Crystal, Symmetry, Functional, Remark, Mixing energy relative to Ta₅Bi and Ta₅Sb in the Cmmm structure [meV/atom]
monoclinic Ta₁₀BiSb, No. 12, HSE06, doubtful: it includes the strain energy of another functional's geometry, 2.232